Simulation summary

1. LaPtNiSi2 (space group I4mm), (100) surface, 4.2 Å film: PET-OMat-S (machine-learned potential) surface energy 1.25 J/m²
2. AlB₂N₃ (space group P3m1), (112̄0)-oriented surface, 8.2 Å film: PET-MAD-S 1.6 (machine-learned potential) surface energy 1.23 J/m²
3. WSiO₄ (space group I4₁md), (110)-oriented surface, 4.3 Å film: MACE-MPA-0 (machine-learned potential) surface energy 0.64 J/m²
4. antifluorite Mg2Ge (space group Fm-3m), (111) surface, 11.1 Å film: rSCAN surface energy 0.63 J/m²
5. Mg2SnS3 (space group P-3m1), (10-10) surface, 6.6 Å film: PET-OMat-S (machine-learned potential) surface energy 0.43 J/m²
6. SrAg₂ (space group Imma), (110)-oriented surface, 6.0 Å film: DFT-PBEsol surface energy 0.85 J/m²
7. Cd2ZnTe3 (space group Imm2), (010) surface, 13.5 Å film: PET-OMAD-S (machine-learned potential) surface energy 0.26 J/m²
8. TiNbMo₂ (space group Imm2), (010)-oriented surface, 4.4 Å film: DFT-PBEsol surface energy 2.62 J/m²
9. TaWC₂ (space group C2/m), (010)-oriented surface, 4.7 Å film: DFT-PBE (remark: doubtful: it includes the strain energy of another functional's geometry) surface energy 2.96 J/m²
10. SnSeS (space group Imma), (110)-oriented surface, 5.3 Å film: DFT-PBEsol surface energy 0.33 J/m²
11. theta-alumina, (100)-oriented surface, 17.4 Å film: DFT-PBE surface energy 0.61 J/m² [measured: Al2O3 (phase not stated): mean surface energy 0.905 J/m² (polycrystal)]
12. VNiP (space group F-43m), (110) surface, 9.5 Å film: DFT-PBE (remark: doubtful: it includes the strain energy of another functional's geometry) surface energy 1.47 J/m²